{"formula": "amorphous In-Ga-Zn oxide (In:Ga:Zn = 10:1:1)", "case": "O atom (bonded to 4 In; 3.52 Å from the defect) at an O vacancy holding two H (charge +2; as one H on metal and a hydroxyl; the missing O was bonded to 4 In; nearest metals In at 2.1 Å, In at 2.2 Å, In at 2.3 Å, In at 2.3 Å and In at 3.4 Å)", "xc": "r2SCAN meta-GGA", "remark": "such values missed their lab check; a learned potential made the glass", "¹⁷O NMR quadrupolar coupling parameter C_Q [MHz]": 2.02, "EFG asymmetry parameter η": 0.79}
{"formula": "amorphous In-Ga-Zn oxide (In:Ga:Zn = 2:1:1)", "case": "O atom (bonded to 2 In and 1 Ga; 3.29 Å from the defect) at an O vacancy holding one H (charge -1; as H on metal; the missing O was bonded to 3 In and 1 Ga; nearest metals In at 1.8 Å, In at 2.4 Å, Ga at 2.6 Å, In at 3.5 Å and In at 3.6 Å)", "xc": "LAK on r²SCAN geometries", "remark": "such values missed their lab check; a learned potential made the glass; it may ionize in a larger cell; metals trap two of the electrons, and in HSE06 such forms are almost never as stable as charge +1; includes a lasting rearrangement of the glass", "¹⁷O NMR quadrupolar coupling parameter C_Q [MHz]": 4.14}
{"formula": "InGaZnO4 in the amorphous phase", "case": "O atom (bonded to 3 Ga; to 1 In and 2 Ga without the defect; 3.19 Å from the defect) at interstitial H (charge -1; as a hydroxyl; nearest metals Zn at 2.4 Å, In at 2.6 Å, In at 2.6 Å, Zn at 2.8 Å and In at 3.2 Å)", "xc": "r2SCAN meta-GGA", "remark": "such values missed their lab check; a learned potential made the glass; it may ionize in a larger cell; metals trap two of the electrons, and in HSE06 such forms are almost never as stable as charge +1; includes a lasting rearrangement of the glass", "¹⁷O NMR quadrupolar coupling parameter C_Q [MHz]": 5.34, "EFG asymmetry parameter η": 0.60}
{"formula": "amorphous In-Ga-Zn oxide (In:Ga:Zn = 1:2:1)", "case": "O atom (bonded to 2 In and 2 Zn at 2.05 to 2.19 Å), defect-free, quenched sample 4", "xc": "HSE06 on r²SCAN geometries", "remark": "such values missed their lab check; a learned potential made the glass; the sign means little, as η is near 1", "¹⁷O NMR quadrupolar coupling parameter C_Q [MHz]": -2.09}
{"formula": "In2O3 in the amorphous phase", "case": "O atom (bonded to 3 In at 2.07 to 2.11 Å), sample 3, generated by quenching, no defect introduced", "xc": "LAK on r²SCAN geometries", "remark": "such values missed their lab check; a learned potential made the glass", "¹⁷O NMR quadrupolar coupling parameter C_Q [MHz]": 3.70}
{"formula": "amorphous InGaZnO_x (In/Ga/Zn molar ratio 4/2/3)", "case": "O atom (bonded to 1 In and 2 Zn; 3.48 Å from the defect) at an O vacancy holding two H (charge 0; as two H on metals; the missing O was bonded to 2 In and 2 Ga; nearest metals Ga at 1.7 Å, Ga at 2.2 Å, In at 2.4 Å, In at 2.4 Å and Zn at 3.6 Å)", "xc": "r2SCAN meta-GGA", "remark": "such values missed their lab check; a learned potential made the glass", "¹⁷O NMR quadrupolar coupling parameter C_Q [MHz]": 4.88, "EFG asymmetry parameter η": 0.20}
{"formula": "amorphous InGaZnO_x (In/Ga/Zn molar ratio 5/1/3)", "case": "O atom (neighbours Ga at 1.88 Å (which has 5 O), Zn at 1.90 Å (3 O), In at 2.22 Å (6 O), In at 2.51 Å (6 O); 3.14 Å from the defect) at an O vacancy holding one H (charge +1; as H on metal; the missing O was bonded to 1 Ga and 2 Zn; nearest metals Ga at 1.8 Å, Zn at 2.0 Å, Zn at 2.3 Å, Zn at 2.9 Å and Zn at 3.2 Å)", "xc": "LAK on r²SCAN geometries", "remark": "such values missed their lab check; a learned potential made the glass", "¹⁷O NMR quadrupolar coupling parameter C_Q [MHz]": 2.92, "EFG asymmetry parameter η": 0.28}
{"formula": "amorphous Ga-Zn-O with Ga:Zn = 1:1", "case": "O atom (bonded to 2 Ga and 1 Zn; 3.92 Å from the defect) at interstitial H (charge -1; as a hydroxyl; nearest metals Zn at 2.3 Å, Ga at 2.3 Å, Ga at 2.5 Å, Ga at 3.2 Å and Zn at 3.3 Å)", "xc": "r2SCAN meta-GGA", "remark": "such values missed their lab check; a learned potential made the glass; it may ionize in a larger cell; metals trap two of the electrons, and in HSE06 such forms are almost never as stable as charge +1; includes a lasting rearrangement of the glass; the sign means little, as η is near 1", "¹⁷O NMR quadrupolar coupling parameter C_Q [MHz]": -4.87, "EFG asymmetry parameter η": 0.96}
{"formula": "amorphous InGaZnO_x (In/Ga/Zn molar ratio 4/1/1)", "case": "O atom (bonded to 2 In and 1 Ga; 1.81 Å from the defect) at interstitial H (charge +1; as a hydroxyl; nearest metals Ga at 2.5 Å, In at 2.5 Å, In at 2.5 Å, Zn at 2.7 Å and In at 3.3 Å)", "xc": "LAK on r²SCAN geometries", "remark": "such values missed their lab check; a learned potential made the glass", "¹⁷O NMR quadrupolar coupling parameter C_Q [MHz]": 2.16}
{"formula": "amorphous In-Zn-O with In:Zn = 1:3", "case": "O atom (bonded to 1 In and 3 Zn; 3.36 Å from the defect) at an O vacancy (charge 0; the missing O was bonded to 1 In and 3 Zn; nearest metals Zn at 1.7 Å, Zn at 1.8 Å, In at 2.0 Å, Zn at 2.4 Å and In at 3.3 Å)", "xc": "LAK on r²SCAN geometries", "remark": "such values missed their lab check; a learned potential made the glass", "¹⁷O NMR quadrupolar coupling parameter C_Q [MHz]": -2.62}
{"formula": "amorphous In-Ga-O with In:Ga = 1:1", "case": "O atom (bonded to 1 In and 2 Ga; 2.85 Å from the defect) at interstitial H (charge -1; as H on metal; nearest metals In at 1.8 Å, Ga at 2.7 Å, In at 2.8 Å, Ga at 2.9 Å and Ga at 3.1 Å)", "xc": "LAK on r²SCAN geometries", "remark": "such values missed their lab check; a learned potential made the glass; usually not the lowest form at this charge", "¹⁷O NMR quadrupolar coupling parameter C_Q [MHz]": 4.46}
{"formula": "amorphous In-Zn-O with In:Zn = 1:2", "case": "O atom (neighbours Zn at 1.96 Å (which has 4 O), Zn at 2.04 Å (5 O), Zn at 2.06 Å (4 O), Zn at 2.09 Å (4 O), In at 2.63 Å (5 O); 3.93 Å from the defect) at an O vacancy holding one H (charge -1; as H on metal; the missing O was bonded to 4 In; nearest metals In at 1.9 Å, In at 2.2 Å, In at 2.3 Å, In at 2.7 Å and Zn at 2.9 Å)", "xc": "HSE06 on r²SCAN geometries", "remark": "such values missed their lab check; a learned potential made the glass; it may ionize in a larger cell; metals trap two of the electrons, and in HSE06 such forms are almost never as stable as charge +1", "¹⁷O NMR quadrupolar coupling parameter C_Q [MHz]": 3.24, "EFG asymmetry parameter η": 0.79}
{"formula": "amorphous InGaZnO_x (In/Ga/Zn molar ratio 3/1/2)", "case": "O atom (bonded to 1 In, 1 Ga and 1 Zn; 2.38 Å from the defect) at an O vacancy holding two H (charge 0; as two H on metals; the missing O was bonded to 2 In, 1 Ga and 1 Zn; nearest metals In at 2.1 Å, In at 2.1 Å, Ga at 2.3 Å, Zn at 2.8 Å and Ga at 3.3 Å)", "xc": "r2SCAN meta-GGA", "remark": "such values missed their lab check; a learned potential made the glass; includes a lasting rearrangement of the glass", "¹⁷O NMR quadrupolar coupling parameter C_Q [MHz]": 5.55, "EFG asymmetry parameter η": 0.20}
{"formula": "amorphous In-Ga-O with In:Ga = 2:1", "case": "O atom (bonded to 3 In; 2.82 Å from the defect) at interstitial H (charge -1; as a hydroxyl; nearest metals Ga at 2.4 Å, In at 2.7 Å, In at 2.8 Å, In at 2.8 Å and In at 3.2 Å)", "xc": "HSE06 on r²SCAN geometries", "remark": "such values missed their lab check; a learned potential made the glass; it may ionize in a larger cell; metals trap two of the electrons, and in HSE06 such forms are almost never as stable as charge +1", "¹⁷O NMR quadrupolar coupling parameter C_Q [MHz]": 3.51}
{"formula": "amorphous Ga-Zn-O with Ga:Zn = 5:1", "case": "O atom (bonded to 3 Ga at 1.85 to 1.90 Å), sample 1, generated by quenching, no defect introduced", "xc": "LAK on r²SCAN geometries", "remark": "such values missed their lab check; a learned potential made the glass", "¹⁷O NMR quadrupolar coupling parameter C_Q [MHz]": 5.94}
{"formula": "amorphous In-Ga oxide (In:Ga = 1:5)", "case": "O atom (bonded to 3 Ga; 3.76 Å from the defect) at interstitial H (charge +1; as a hydroxyl; nearest metals Ga at 2.4 Å, Ga at 2.5 Å, In at 2.5 Å, Ga at 2.8 Å and Ga at 2.9 Å)", "xc": "LAK on r²SCAN geometries", "remark": "such values missed their lab check; a learned potential made the glass", "¹⁷O NMR quadrupolar coupling parameter C_Q [MHz]": 5.79}
{"formula": "amorphous In-Zn-O with In:Zn = 1:1", "case": "O atom (bonded to 1 In and 2 Zn; 3.22 Å from the defect) at an O vacancy (charge 0; the missing O was bonded to 2 In and 1 Zn; nearest metals In at 1.7 Å, Zn at 2.0 Å, In at 2.2 Å, In at 3.1 Å and Zn at 3.8 Å)", "xc": "r2SCAN meta-GGA", "remark": "such values missed their lab check; a learned potential made the glass", "¹⁷O NMR quadrupolar coupling parameter C_Q [MHz]": 4.30, "EFG asymmetry parameter η": 0.54}
{"formula": "amorphous InGaZnO_x (In/Ga/Zn molar ratio 2/1/2)", "case": "O atom (neighbours In at 2.07 Å (which has 5 O), Zn at 2.08 Å (4 O), In at 2.17 Å (5 O); 2.79 Å from the defect) at an O vacancy holding one H (charge +1; as H on metal; the missing O was bonded to 3 In and 1 Ga; nearest metals Ga at 1.9 Å, In at 2.2 Å, In at 2.4 Å, In at 2.5 Å and Ga at 3.4 Å)", "xc": "HSE06 on r²SCAN geometries", "remark": "such values missed their lab check; a learned potential made the glass", "¹⁷O NMR quadrupolar coupling parameter C_Q [MHz]": 6.26, "EFG asymmetry parameter η": 0.27}
{"formula": "amorphous InGaZnO_x (In/Ga/Zn molar ratio 1/4/1)", "case": "O atom (bonded to 2 Ga and 1 Zn; 2.80 Å from the defect) at interstitial H (charge -1; as a hydroxyl; nearest metals Ga at 2.4 Å, Zn at 2.5 Å, Zn at 2.5 Å, Ga at 2.8 Å and In at 3.0 Å)", "xc": "HSE06 on r²SCAN geometries", "remark": "such values missed their lab check; a learned potential made the glass; it may ionize in a larger cell; metals trap two of the electrons, and in HSE06 such forms are almost never as stable as charge +1", "¹⁷O NMR quadrupolar coupling parameter C_Q [MHz]": 6.01}
{"formula": "Ga2O3 in the amorphous phase", "case": "O atom (bonded to 3 Ga; 3.83 Å from the defect) at an O vacancy holding two H (charge +2; as one H on metal and a hydroxyl; the missing O was bonded to 4 Ga; nearest metals Ga at 1.8 Å, Ga at 2.1 Å, Ga at 2.2 Å, Ga at 2.4 Å and Ga at 3.3 Å)", "xc": "HSE06 on r²SCAN geometries", "remark": "such values missed their lab check; a learned potential made the glass", "¹⁷O NMR quadrupolar coupling parameter C_Q [MHz]": 5.82}